Computed values

ZrGeO₄ (zirconium germanate) (space group I4₁/a, #88), neutral Zr vacancy (VZr), 24-atom supercell / DFT (r2SCAN) (remark: doubtful) / calculated widest band gap in the vicinity of the Fermi level: 3.189 eV
In₄AlP₂As₃ (space group R3m, #160), (112̄0) surface, film thickness 6.4 Å / PET-OMat-S (machine-learned potential) / γ_surf: 0.52 J/m²
Y₃Hf₃CoHg₂ (space group Amm2, #38) / DFT (PBEsol) / length of lattice vector a: 3.474 Å / lattice parameter b: 14.24 Å / cell length c: 8.245 Å
B2 CoFe, (110) surface, film thickness 9.9 Å / DFT (r2SCAN) / magnetic moment: 2.36 Bohr magnetons per atom
MgS₂ (space group R3̄m, #166), (112̄0) surface, film thickness 7.9 Å / hybrid DFT (HSE06) / calculated bandgap energy: 2.29 eV
PtTe (space group P63/mmc), (10-10) surface, 7.3 Å film / DFT (PBEsol) / γ_surf: 0.46 J/m²
WMoSe4 (space group Pmmn), neutral W vacancy, 24-atom cell, from the pure elements / PET-OMat-S (machine-learned potential) (remark: doubtful: it includes the strain energy of another functional's geometry) / defect formation energy: 4.26 eV
Hf₃ZrS₅Se₃ (space group Pm, #6), substitutional Cl on the S site (ClS) (site 3 of 5), on 1 of 10 sublattice sites / PBE+D3(BJ) / length of lattice vector a: 6.304 Å / lattice parameter b: 3.646 Å / cell length c: 11.82 Å / average distance from the dopant site to its 3 nearest neighbors: 2.658 Å / relative change in volume per atom: -0.261 %